Calculated properties

PBEsol gives tetragonal hafnium molybdenum nitride HfMoN (space group P4/nmm, no. 129) a compression modulus of 273 GPa.